SiH3SiH2 adsorbed on Br-precovered (7.9 nm⁻²) Si-terminated TaSi2(10-12), supercell area of 1.53 nm²; rev-vdW-DF2 (remark: this method missed its lab check on clean surfaces; the surface itself rearranges; an adsorbed state may be short-lived; the layer has a lower arrangement that the search missed; may include a further rebuilding of the surface); ΔE_form (ref. SiH4(g) and H2(g)): 0.59 eV
CHOH adsorbed on the (111) face of rhodium with an existing adlayer of 1.9 acac/nm², 1.57 nm² cell, acac: acetylacetonate; RPBE//rev-vdW-DF2 (remark: the same calculation in rev-vdW-DF2 missed its lab check on clean surfaces); ΔEf (vs. CH4(g), H2O(g), H2(g)): 2.06 eV
HfCpCl2 adsorbed on Hf/N-terminated HfN(100); optB88-vdW//rev-vdW-DF2 (remark: the same calculation in rev-vdW-DF2 missed its lab check); formation energy relative to Hf(s), CH4(g), HCl(g) and H2(g): -0.91 eV
atomic H adsorbed on Co/Si-terminated CoSi(100) precovered with 0.6 iPr-dad per nm², 1.56 nm² cell, iPr-dad: 1,4-diisopropyl-1,4-diazabutadiene; optB88-vdW//rev-vdW-DF2 (remark: the same calculation in rev-vdW-DF2 missed its lab check on clean surfaces); E_f [reference species: H2(g)]: -0.36 eV
O interstitial in amorphous In-Zn-O (In:Zn = 1:3), mean across sites, EF at CBM, reservoir ½O2; hybrid DFT (HSE06) (remark: a learned potential made the glass; not checked against measurements, and a related check on crystals missed); defect formation energy, q = -2: -0.30 eV
F on O's site in amorphous Ga-Zn oxide (Ga:Zn = 1:5), at an O site originally bonded to Ga at 1.87 Å, Zn at 2.02 Å, Zn at 2.03 Å, Zn at 2.12 Å, Fermi level at the conduction band minimum, against ½F2 and ½O2; HSE06 (relaxed in HSE06) (remark: a learned potential made the glass; not checked against measurements; one site in one model; includes a lasting rearrangement of the glass); defect formation energy, q = +1: -0.97 eV
adsorbed cyclic CH(SiI)CHCHCHCH on the CoSi2(110) surface exposing both Co and Si; rev-vdW-DF2 (remark: this method missed its lab check); reaction energy of formation from gaseous HI, SiH4, CH4 and H2: 3.47 eV
NH2 adsorbed on Ru(0001) precovered with 1.9 Me-amd per nm², 1.59 nm² cell, Me-amd: N,N'-dimethylacetamidinate; RPBE//rev-vdW-DF2 (remark: the same calculation in rev-vdW-DF2 missed its lab check on clean surfaces); ΔE_form (ref. NH3(g) and H2(g)): -0.06 eV
HCO/NiAl(100) (Al-terminated); r2SCAN+rVV10//rev-vdW-DF2 (remark: the same calculation in rev-vdW-DF2 missed its lab check); ΔEf (vs. CH4(g), H2O(g), H2(g)): -0.06 eV
a-Y2O3/a-SiO2 interface with a nearby oxygen vacancy, layer: amorphous SiO2, distance from interface 1: 3.0 Å, bonded atoms: 2 Si, Fermi level: VBM of a-Y2O3, reference: O2 molecules; DFT (r2SCAN) (remark: one site in one model; a nearby site is lower; a lower state of another sort isn't counted; includes a wider rearrangement of the stack; not converged with the cell's size; not checked against measurements); formation energy (q = +2): 2.48 eV
interstitial oxygen in low-density amorphous InGaZnO4 (5.53 g/cm³), at a site where it rests at charge 0 as a peroxide ion, with O bonded to Zn at 2.06 Å, Ga at 2.28 Å, In at 2.38 Å, and O bonded to Zn at 2.01 Å, In at 2.19 Å, Fermi level at the conduction band minimum, against ½O2; HSE06 (relaxed in HSE06) (remark: a learned potential made the glass; not checked against measurements, and a related check on crystals missed; one site in one model); defect formation energy, q = 0: 0.79 eV; defect formation energy, q = -1: -0.06 eV; defect formation energy, q = -2: -1.03 eV
a-La2O3/a-SiO2 interface with a nearby oxygen vacancy, interface 1, depth 0.5 Å into a-La2O3, CN(La) = 2, CN(Si) = 1, Fermi energy at the a-La2O3 VBM, molecular O2 as reference; hybrid DFT (HSE06) (remark: one site in one model; not checked against measurements); formation energy (q = 0): 5.46 eV